DFT (LDA) predicts that the Pb(Si) defect (site 2 of 2) in CaZrMn4Si4 (space group P4/mmm) (1 out of 16) has a near-Fermi-level density of states (DOS, window half-width ≈ 0.4 eV) of 0.574 states/eV per atom, a net magnetic moment of the simulation cell (spin only) of 31.34 Bohr magnetons and a largest on-site spin moment of 2.236 Bohr magnetons.
BEEF-vdW gives Zr12Ag2ZnGa (space group Fm-3) a near-Fermi-level density of states (DOS, window half-width ≈ 0.4 eV) of 1.072 states/eV per atom and a mixing energy relative to Zr6AgGa and Zr6AgZn in the Pm-3 structure of -0.553 meV/atom.
DFT-HSE06 predicts that In substituting for Ge in β-MoGe2 (space group I4/mmm) (1 in 18) has a near-Fermi-level density of states (DOS, window half-width ≈ 0.4 eV) of 0.207 states/eV per atom.
r2SCAN+rVV10 predicts that Sn2TiS4TeSe (space group Cm) has a near-Fermi-level density of states (DOS, window half-width ≈ 0.4 eV) of 0.177 states/eV per atom.
r2SCAN+rVV10 gives the neutral V(O) defect (next to 1 Cu and 1 Ru) in Ba3RuCu2O9 (space group P-3m1) (30 atoms/cell) a near-Fermi-level density of states (DOS, window half-width ≈ 0.4 eV) of 0.331 states/eV per atom and a largest on-site spin moment of 1.331 Bohr magnetons.
SOGGA predicts that the Sb(Ge) defect in YGe (space group Pnma) (1 out of 16) has a near-Fermi-level density of states (DOS, window half-width ≈ 0.4 eV) of 0.492 states/eV per atom.
DFT-HSE06 predicts that MnAl12 (space group Im-3) has a near-Fermi-level density of states (DOS, window half-width ≈ 0.4 eV) of 0.213 states/eV per atom.
r2SCAN+SOC predicts that the Bi(Sn) defect in Pt2Sn3 (space group R-3c) (1 out of 18) has a near-Fermi-level density of states (DOS, window half-width ≈ 0.4 eV) of 0.373 states/eV per atom.